Q: What does LDA give for cubic TlSr in #221?
A: The net magnetic moment is 0.00 μB per atom.

Q: What does r²SCAN give for CsSnF5 in Cm?
A: The net magnetic moment is 0.00 μB per atom.

Q: What does r²SCAN give for CoSCl8 in P1?
A: The net magnetic moment is 0.00 μB per atom.

Q: What does rev-vdW-DF2 give for orthorhombic CaO2C2N2 in #71?
A: The net magnetic moment is 0.00 μB per atom.

Q: What does r²SCAN+rVV10 give for monoclinic TaO4Cl in #5?
A: The net magnetic moment is 0.00 μB per atom.

Task: estimate the HSE result for tetragonal MgCuCsSe2 in #119.
Answer: net magnetic moment 0.00 μB per atom

Q: What does r²SCAN+rVV10 give for cubic LiOH in #198?
A: The net magnetic moment is 0.00 μB per atom.

Q: What does r²SCAN give for tetragonal BePt2 in #139?
A: The net magnetic moment is 0.00 μB per atom.

Q: What does r²SCAN+rVV10 give for tetragonal GaLiSe2 in #122?
A: The net magnetic moment is 0.00 μB per atom.

Task: estimate the r²SCAN result for monoclinic W3Sr2Cs2O12 in #5.
Answer: net magnetic moment 0.00 μB per atom

Q: What does HSE give for orthorhombic CuTaBa3As4 in #26?
A: The net magnetic moment is 0.00 μB per atom.

Task: estimate the HSE result for rhombohedral ScCuTe2 in #160.
Answer: net magnetic moment 0.00 μB per atom